Calculated properties

Formula & Symmetry & Case & Theory & Remark & Result \\
\hline
alpha-Cl$_{3}$Ti & - & - & LDA & - & magnetization M 0.25 μ_B/atom \\
Cd$_{3}$Mg$_{3}$Se$_{4}$Te$_{2}$ & P3m1 & - & HSE06 & - & calculated largest spacing between adjacent energy levels near the Fermi level 1.422 eV; calculated gap between the highest occupied and lowest unoccupied levels 1.422 eV \\
MnAgIn2Se4 & I-42m & - & HSE12s & - & largest atomic spin magnetic moment 4.577 Bohr magnetons \\
IrO$_{4}$Ru & I4$_{1}$md & - & OFR2 & doubtful: it includes the strain energy of another functional's geometry & E$_{form}$ -1.06 eV per atom \\
ordered Sn$_{0.75}$Ge$_{0.25}$S$_{0.25}$Se$_{1.75}$ & P3m1 & As$_\text{Se}$ defect (site 6 of 7), 1 of 21 replaced & rev-vdW-DF2 & doubtful: it relaxed to a cell whose proportions differ from the given one's by over 8% & substitutional energy 1.37 eV \\
ordered BaVNiAs$_{0.5}$P$_{1.5}$ & C2 & - & SOGGA & - & magnetization M 0.20 μ_B/atom \\
AlAs$_{3}$GaIn (11$\bar{2}$0) & P3m1 & 4.1 Å slab & r2SCAN & - & γ$_{surf}$ 0.54 J/m² \\
Ge$_{2}$PdSr$_{2}$ & C2/m & neutral V$_\text{Sr}$ defect (11-fold site), 30-atom supercell, elemental reference states & PET-OMat-S (machine-learned potential) & - & E$_{form}$ 3.00 eV \\
ordered In$_{0.6}$Ga$_{0.4}$Sb & F222 & Sn$_\text{Sb}$ defect (site 3 of 3), 1 of 15 replaced & HSE06 & - & calculated gap between the highest occupied and lowest unoccupied levels 0.000 eV \\
ordered Zr$_{0.5}$Ti$_{0.5}$B$_{2}$ (11$\bar{2}$0) & P6/mmm & 7.7 Å slab & LDA & - & mean density of states in a window of roughly ±0.2 eV centred on E$_{F}$ 0.477 states/eV per atom \\
Y4Hf2As5P & Cm & - & BEEF-vdW & - & E$_{form}$ -1.35 eV per atom \\
As$_{4}$Ba$_{2}$In$_{2}$Sr & C2/m & - & HSE06 & - & E$_{form}$ -0.99 eV per atom \\
Cd2Zn3SSe4 & C2 & neutral Se vacancy (next to 1 Cd and 3 Zn), 40-atom cell, from the pure elements & PET-MAD-S 1.6+D3(BJ) (machine-learned potential) & - & E$_{form}$ 3.66 eV \\
BaCaNi & P2$_{1}$/m & - & PBEsol & - & lowest ω$_{opt}$(Γ) (< 0 if imaginary) 51.16 1/cm \\
Cl$_{7}$Nb$_{3}$Te & P$\bar{3}$m1 & two-dimensional structure, 2 monolayers & HISS & - & ionisation energy 6.04 eV \\
Cs2KRhF6 & Fm-3m & Ba substituting for K, 1 in 4 & LDA & - & cell spin magnetic moment 0.997 Bohr magnetons; largest atomic spin magnetic moment 0.210 Bohr magnetons \\
Al$_{3}$V$_{4}$ (100) & I4/mmm & 4.7 Å slab & HSE06 & - & mean density of states in a window of roughly ±0.2 eV centred on E$_{F}$ 0.437 states/eV per atom \\
AuCrTe2 & R-3m & (11-20) surface, 7.9 Å film & PBEsol & - & γ$_{surf}$ 0.44 J/m² \\
As$_{3}$Ga$_{7}$N$_{3}$Sb & R3 & - & HSE06 & - & ρ$_{calc}$ 5.896 g/cm³; mean nearest-neighbour distance 2.151 angstrom; a 9.712 angstrom; c 9.067 angstrom; average distance between As and its 4 nearest neighbours 2.443 angstrom; average distance between Sb and its 4 nearest neighbours 2.561 angstrom \\
CoITe & C2/m & two-dimensional structure, 3 monolayers & LDA & - & electron affinity (EA) 4.57 eV \\
LaMg$_{6}$Y & P4/mmm & - & HSE12 & - & average volume per atom 25.4 Å^3/atom \\
MnP-type PtSi & - & W$_\text{Pt}$ defect, 1 of 16 replaced & r²SCAN-L & doubtful: it includes the strain energy of another functional's geometry & substitutional energy 1.19 eV \\
GeInS$_{4}$Y & P2$_{1}$ & neutral In$_\text{Y}$ defect, 28-atom supercell, elemental reference states & HSE06 & doubtful: it includes the strain energy of another functional's geometry & E$_{form}$ 4.71 eV \\
Y2MnGa3 & P6_3/mmc & (10-10) facet, 14.3 Å film & optB88-vdW & - & vacuum work function 2.81 eV \\